[PBEsol ΔSCF on r2SCAN+rVV10 geometries] (-111)-oriented monoclinic HfO2 after surface hydroxylation (2.3 × 10¹⁴ terminal and 2.3 × 10¹⁴ bridging OH groups/cm²), surface O atom (bonded to Hf, and to Si of the adsorbate; accepting an H bond from O; level with the adsorbate-free surface's top heavy atom) beside the adsorbed product of the step O-SiMe2(NMe2)* + H2O → O-SiMe2(OH)* + HNMe2 (earlier: SiMe2(NMe2)2 binds at O-H and loses NMe2 as HNMe2), coverage 0.76 per nm² (remark: its lab check passed, but had no case like this; the product may have lower forms): O 1s XPS binding energy referred to the vacuum level of the surface before adsorption and calibrated to a single measured peak = 535.63 eV, oxygen 1s core-electron binding energy shift (ΔCEBE) from the same level in the substrate = 0.28 eV
[PBEsol ΔSCF on r2SCAN geometries] metal-insulator-metal stack of monoclinic (001) HfO2 with (111) TiN electrodes, O atom (bonded to 3 Hf at 2.00 to 2.14 Å; 3.1 Å into the monoclinic HfO2(001) from the electrode's outer plane) in a stack (remark: atoms' shifts narrowly missed their lab check; one small model of the interface; the oxide's binding energies are probably too high): O 1s XPS peak position in binding energy (EF = 0, calibrated to one measured peak) = 531.09 eV
[HSE06 ΔSCF on r2SCAN+rVV10 geometries] (101) face of alpha-cristobalite SiO2 carrying 4.9 hydroxyls per square nanometre as single silanols, surface O atom (bonded to Si, and to Hf of the adsorbate; 0.3 Å below the adsorbate-free surface's top heavy atom) beside the adsorbed product of the step O-Hf(NEtMe)3* → O-Hf(NEtMe)(NMeCHMe)* + HNEtMe (earlier: Hf(NEtMe)4 binds at O-H and loses NEtMe as HNEtMe), coverage 0.61 per nm² (remark: its lab check passed, but had no case like this; the product may have lower forms): O 1s XPS binding energy referred to the vacuum level of the surface before adsorption and calibrated to a single measured peak = 536.29 eV, oxygen 1s core-electron binding energy shift (ΔCEBE) from the same level in the substrate = -1.66 eV
[LAK ΔSCF on r2SCAN geometries] orthorhombic Hf0.5Zr0.5O2 sandwiched between two TiN(111) electrodes with 5.6 extra O/nm², O atom (bonded to 1 Hf at 2.03 Å and 3 Ti at 2.12 to 2.15 Å; 3.1 Å from the defect's centre; 1.2 Å outside the electrode's outer plane that the polarization points towards) at Al on Hf's site (3.1 Å into the orthorhombic Hf0.5Zr0.5O2 from the electrode's outer plane that the polarization points towards) in a stack (remark: atoms' shifts narrowly missed their lab check; one small model of the interface; the oxide has a head-to-head domain wall; the oxide's binding energies are probably too high): O 1s XPS peak position in binding energy (EF = 0, calibrated to one measured peak) = 531.45 eV
[HSE06 ΔSCF on r2SCAN+rVV10 geometries] Al2O3(0001) (α phase, clean surface), surface O atom (bonded to 2 Al, and to Si of the adsorbate; 0.4 Å above the adsorbate-free surface's top heavy atom) beside reacted SiMe3F (split into C2H6FSi (on Al and O) and CH3 (on Al)), coverage 0.73 per nm² (remark: its lab check passed, but had no case like this; other products may be lower): O 1s XPS binding energy referred to the vacuum level of the surface before adsorption and calibrated to a single measured peak = 536.79 eV, oxygen 1s core-electron binding energy shift (ΔCEBE) from the same level in the substrate = 1.56 eV
[PBEsol ΔSCF on r2SCAN+rVV10 geometries] Ir(111), with a quarter layer of O in fcc hollows (2×2), surface O atom (bonded to H and 2 Ir; donating an H bond to O; 0.4 Å above the adsorbate-free surface's top heavy atom) beside reacted CF3COOH (split into C2F3O2 (on Ir) and H (on O)), coverage 0.98 per nm² (remark: its lab check passed, but had no case like this; other products may be lower): BE(O 1s) relative to the Fermi edge with single-line experimental calibration = 530.79 eV
[r2SCAN ΔSCF on r2SCAN+rVV10 geometries] amorphous InGaZnO4 bearing 6.9 OH groups per square nanometer, surface O atom (bonded to H and Ga, and to In of the adsorbate; donating an H bond to O; 1.9 Å below the adsorbate-free surface's top heavy atom; one of 2 alike) beside intact adsorbed InCl3, coverage 0.86 per nm² (remark: its lab check passed, but had no case like this; one small patch, and a learned potential made the glass; the surface is metastable, as it has a lower form; partly dissociated, with a bond stretched by over 18%; a bond of the surface opens): O 1s XPS binding energy referred to the vacuum level of the surface before adsorption and calibrated to a single measured peak = 535.76 eV, oxygen 1s core-electron binding energy shift (ΔCEBE) from the same level in the substrate = 1.21 eV, O 1s initial-state shift vs. the substrate line = 0.46 eV, final-state term of ΔEB(O 1s) relative to the substrate peak = 0.75 eV
[PBEsol ΔSCF on r2SCAN+rVV10 geometries] OH-terminated m-ZrO2(-111) (4.5 bridging OH nm⁻²), O atom (in CH3O3S; bonded to S; accepting an H bond from O) of reacted MeSO3H (split into CH3O3S (on Zr) and H (on O)), coverage 0.75 per nm² (remark: its lab check passed, but had no case like this; other products may be lower): O 1s XPS binding energy referred to the vacuum level of the surface before adsorption and calibrated to a single measured peak = 537.04 eV, oxygen 1s core-electron binding energy shift (ΔCEBE) from the same level in the substrate = 2.21 eV